Relaxed structures from a DFT study of the aqueous cleavage of the Ga-O bond of [Ga(OH)3-OSi(OH)3]⁻ (a cluster model of a silicate of Ga) by HF with H3O⁺; 3 further explicit waters, its parts already together

They can include metastable forms and fragments. Learned potentials proposed many of the starting structures.

The products' complex (1 F, 1 Ga, 16 H, 11 O and 1 Si atoms, singlet), relaxed in B3LYP-D4 in a continuum of water:
30
pbc="F F F"
O 2.213 3.503 1.442
Si 1.362 2.197 0.934
O 0.032 2.062 1.867
O 1.072 2.503 -0.636
O 2.256 0.814 1.03
Ga 0.267 -1.295 -1.445
O 0.048 0.477 -1.952
O -3.29 0.154 -0.951
O -0.017 -1.877 0.306
F 0.816 -2.537 -2.674
O -1.646 0.07 1.359
O -1.717 -1.798 -1.939
O 1.475 -1.262 2.455
O 2.254 -0.828 -1.071
H 2.435 3.569 2.382
H -0.618 1.326 1.671
H 0.684 1.742 -1.169
H -0.873 0.678 -2.172
H -4.233 -0.041 -0.83
H -0.587 -2.659 0.338
H 1.987 0.109 1.69
H -1.062 -0.657 1.028
H -3.267 0.962 -1.49
H -2.265 0.224 0.615
H -2.365 -1.111 -1.621
H -1.869 -1.894 -2.893
H 0.859 -1.064 3.176
H 0.904 -1.575 1.702
H 2.797 -1.601 -0.845
H 2.348 -0.19 -0.307
